| formula | space group | case | method | remark | result |
|---|---|---|---|---|---|
| Mo₃Al | Pm3̄n, cubic | Sb_Mo | RPBE on r2SCAN geometries | not checked against measurements | defect formation energy of dissolved Sb, chemical potentials fixed by bulk Sb and bulk Mo 2.47 eV |
| amorphous Ti₃₅Al₁₅N₅₀ with one added Bi atom | - | starting positions at the largest voids, after relaxation, mean over sites | PBEsol on r2SCAN geometries | not checked against measurements; a learned potential made the glass; the glass settled further at some sites | E_sol vs. bulk Bi 1.60 eV |
| ZrB₂ | P6/mmm, hexagonal | Cr_Zr | r²SCAN | not checked against measurements; may not be converged with the cell's size | defect formation energy of dissolved Cr, chemical potentials fixed by bulk Cr and bulk Zr 3.39 eV |
| ZrSi₂ | Cmcm, orthorhombic | In_Si, lowest of the nonequivalent sites, elemental-reference or zero-vacancy-energy bounds for the rich limits, equilibrium with other compounds disregarded | PBEsol on r2SCAN geometries | not checked against measurements | In impurity formation energy in the Zr-rich limit, referenced to bulk In -0.35 eV; In impurity formation energy in the Si-rich limit, referenced to bulk In 0.78 eV |
| Zr | P6₃/mmc, hexagonal | Beᵢ | RPBE on r2SCAN geometries | not checked against measurements | E_sol(Be) vs. bulk Be 1.34 eV |
| an extra Ge atom in amorphous AlN | - | charge +2, Fermi level at mid-gap, mean over cells' lowest sites | r²SCAN | not checked against measurements; a learned potential made the glass | E_sol vs. bulk Ge 2.42 eV; solution energy relative to an isolated Ge atom -1.46 eV |
| PtAl₂ | Fm3̄m, cubic | Os_Pt | RPBE on r2SCAN geometries | not checked against measurements | defect formation energy of dissolved Os, chemical potentials fixed by bulk Os and bulk Pt 2.08 eV |
| amorphous InGaZnO₄ with one added Nb atom | - | q = +5 e, Fermi level in mid-gap, arithmetic mean over the global-minimum sites of the cells | DD-PBE0 on r2SCAN geometries | not checked against measurements; a learned potential made the glass | solution energy relative to an isolated Nb atom -14.10 eV |